* β-Si3N4(0001) surface terminated with 6.0 NH2 and 6.0 NH per nm², band of the C-N stretch of N bonded to C and Mo (mixed with the rock of CH3 bonded to C; skeletal bend at C bonded to three C and N; the lower in wavenumber of 2 such; one mode per cell) at the reacting site after the step N-H* + Mo(NtBu)2(NMe2)2 → N-Mo(NtBu)2(NMe2)* + HNMe2, 1.5 nm² supercell: r2SCAN+rVV10 (remark: the product may have lower forms) average length of the stretching bonds 1.452 Å, Cartesian spring constant between the bonded atoms along the internuclear axis 14.9 eV/Å², weight of the assigned motion in the band 35 %